Calculated properties

Formula  Symmetry  Case  Theory  Remark  Result  measured
CMgTi₂  R3̄m, #166  -  HSE06  -  density of states N(E) averaged over approximately EF ± 0.4 eV 0.372 states/eV per atom  -
nevskite (BiSe)  -  Cd atom occupying a Bi lattice site (site 2 of 3), substituted fraction x = 1/18  r2SCANh  doubtful  total spin magnetic moment of the cell 0.000 μB; maximum atom-resolved spin moment 0.000 μB  -
Ag3Cu2  P4/mmm  (110) surface, 8.0 Å film  r2SCAN  -  electron work function 4.31 eV  -
ordered SnW₀.₅Mo₀.₅S₄  P3m1, #156  -  HSE06+D3(BJ)  -  theoretical widest band gap in the vicinity of the Fermi level 0.286 eV; theoretical HOMO-LUMO energy gap ΔEHL 0.286 eV  -
tetragonal BCr₂ (100) surface  -  10.2 Å slab  PBEsol  -  net magnetization 0.23 Bohr magnetons per atom  -
C₅HfTa₅  C2/m, #12  -  r2SCAN+SOC  -  density of states N(E) averaged over approximately EF ± 0.4 eV 0.300 states/eV per atom  -
Al₆Ge₂Rh  P6̄2m, #189  -  PBEsol  -  C33 168.3 GPa; C44 52.62 GPa; Voigt-Reuss-Hill Poisson ratio ν_VRH 0.259; longitudinal acoustic velocity (polycrystalline average) 6.143 km/s; polycrystalline transverse sound velocity 3.506 km/s; elastic Debye temperature θD 457.5 K  -
Ba₂N (101̄1) surface  R3̄m, #166  6.7 Å slab  SOGGA  -  electron work function 2.10 eV  -
Al₃PtRu₄Ti₂  R3m, #160  -  HSE06  -  density of states N(E) averaged over approximately EF ± 0.2 eV 0.270 states/eV per atom  -
θ-Al2O3  C2/m  Cd substituting for Al (4-fold site), 1 in 16  LDA  -  total spin magnetic moment of the cell 0.996 μB; maximum atom-resolved spin moment 0.228 μB  -
CrGeMn₂N (100) surface  I4/mcm, #140  7.8 Å slab  r2SCAN  -  density of states N(E) averaged over approximately EF ± 0.2 eV 0.480 states/eV per atom; spin polarisation of the electronic states near the Fermi level 13.42 %; maximum atom-resolved spin moment 3.527 μB  -
TaAs2  C2/m  (010) surface, 5.1 Å film  r2SCAN  -  electron work function 4.65 eV  -
SnN2  Pa-3  (001) surface, 7.6 Å film  HSE06  -  VBM depth below vacuum 4.45 eV  -
brownmillerite Al₂Ca₂O₅  -  Sr atom occupying a Ca lattice site, substituted fraction x = 1/8  HSE06  -  theoretical widest band gap in the vicinity of the Fermi level 5.227 eV; theoretical HOMO-LUMO energy gap ΔEHL 5.227 eV  -
Ga₂GeTe (110) surface  I4̄2d, #122  8.4 Å slab  r2SCAN+rVV10  -  VBM depth below vacuum 4.86 eV  -
CdPb₄Te₅ (100) surface  C2/m, #12  15.4 Å slab  MACE-MPA-0 (machine-learned potential)  -  surface energy per unit area 0.26 J/m2  -
O₂Zr₃ (101̄1) surface  R3̄c, #167  11.5 Å slab  MS-PBEl  -  electron work function 2.74 eV  -
ordered Sc₀.₅In₀.₁₂₅Ga₀.₃₇₅N  P3m1, #156  neutral N vacancy (site 8 of 8), 48 atoms per supercell  r2SCAN+rVV10  -  total spin magnetic moment of the cell 1 μB; maximum atom-resolved spin moment 0.072 μB  -
Ir₃W  Pm3̄m, #221  Ta atom occupying a W lattice site, substituted fraction x = 1/8  PBEsol  -  ΔE_sub -1.70 eV  -
S₇SeSn₃Zr  P1, #1  As atom occupying a S lattice site (site 3 of 7), substituted fraction x = 1/14  LDA  doubtful: the moment doesn't fit the electron count, so bands are partly filled on this k-mesh  total spin magnetic moment of the cell 0.691 μB; maximum atom-resolved spin moment 0.137 μB  -
Mo5B2P  I4/mcm  -  r2SCAN  -  E_f -0.44 eV atom⁻¹  -
AlGe₂La (001) surface  Cmcm, #63  4.7 Å slab  LDA  doubtful: it includes the strain energy of another functional's geometry  surface energy per unit area 0.71 J/m2  -
GeV₅ (100) surface  Cmmm, #65  10.3 Å slab  SG4  doubtful: it includes the strain energy of another functional's geometry  surface energy per unit area 2.65 J/m2  -
La2Pd3NiGa2  P3m1  neutral Pd interstitial, 32-atom cell, from the pure elements  PBEsol  doubtful: a label or description may not fit the structure that was computed  defect formation enthalpy ΔHf -0.45 eV  -
Ru5Pt2  Immm  -  r2SCAN  -  density of states N(E) averaged over approximately EF ± 0.2 eV 1.006 states/eV per atom  -
Ca₄Pd₃Rh  P4/mmm, #123  -  r2SCAN  -  density of states N(E) averaged over approximately EF ± 0.4 eV 0.378 states/eV per atom  -
C₂CaCoFe  I4̄m2, #119  Cd atom occupying a Ca lattice site, substituted fraction x = 1/5  TM  doubtful: it includes the strain energy of another functional's geometry  ΔE_sub 2.77 eV  -
BeO  F-43m  (110) surface, 5.4 Å film  rMGGAC  -  theoretical electronic band gap 6.68 eV  bulk BeO (P63mc): band gap 10.6 eV
Co₅MoTi₆ (010) surface  Cmmm, #65  6.3 Å slab  HSE06  -  electron work function 4.35 eV  -
double perovskite La₂MgO₆Zr (010) surface  -  5.8 Å slab  r2SCAN  -  theoretical minimum direct band gap 3.793 eV  -
ordered Mg₀.₂Cd₀.₈Se  -  (010) film, thickness ≈ 9 Å, indexed as {110} in the underlying cubic cell  PBEsol  -  VBM depth below vacuum 5.84 eV  -
Sc3PtGa2Al3  P-62m  (10-10) surface, 5.8 Å film  HSE12  -  theoretical electronic band gap 0.00 eV  -